Calculated properties

Within PET-OMat-S (machine-learned potential), Rh2Pd3 (space group R-3m) (+0.8% uniaxial strain along [1-100]) is found to have an energy relative to the unstrained cell of 0.573 meV/atom and a uniaxial stress, positive in tension of 1.536 GPa.
Within HSE06, Hg3Zn5S6Te2 (space group P3m1) (+0.5% uniaxial strain along [0001]) is found to have a calculated band gap of 0.57 eV.
Within PET-OMat-S (machine-learned potential), Y2RuZnC (space group P4/mmm) is found to have a volume of 19.1 Å³ per atom.
Within GGA-PBEsol, In2Al3As4Sb (space group I-4m2) is found to have a volume of 26.2 Å³ per atom.
Hf2MnCdC (space group P4/mmm) was studied in PBEsol+SOC, where its density of states within about 0.4 eV of the Fermi level equals 0.581 states/eV per atom.
GaB2N2P (space group P3m1) was studied in MN15, where its calculated band gap equals 2.95 eV.
NbRe2S3Se3 (space group P3m1) was studied in HSE06+D3(BJ), where its density of states within about 0.2 eV of the Fermi level equals 0.471 states/eV per atom.
AuCu3-type UPb3 was studied in HSE06 (remark: not the ground state; doubtful: the cell isn't fully relaxed), where its elastic constant C44 equals 20.46 GPa, its largest spin moment on one atom equals 2.839 μB and its Poisson's ratio (Hill average) equals 0.370. As measured, UPb3 (Pm-3m) has an ordered moment of 1.7 μB (AuCu3 type, for U, neutron diffraction or Mössbauer).
SrPbPCl (space group Pmm2) was studied in GW (G0W0 from PBE), where its onset of strong absorption (10 per μm) equals 2.531 eV, its reflectance at 589 nm equals 22.91 %, its refractive index at 589 nm equals 2.835, its extinction coefficient at 589 nm equals 0.053, its refractive index at 193 nm equals 1.158 and its extinction coefficient at 193 nm equals 1.571.
Within PET-OMat-S (machine-learned potential), Ba2Ru3O8 (space group C2/m) is found to have a volume of 15.3 Å³ per atom.
Within GGA-PBEsol, Tl2AsBi (space group I-42d) (+2.4% biaxial strain in (110), no Poisson relaxation) is found to have a calculated band gap of 0.00 eV.
Ag3Au3In2 (space group C2) ((001)-plane biaxial strain: +1%) was studied in GGA-PBEsol, where its mean in-plane stress, positive in tension equals 0.917 GPa.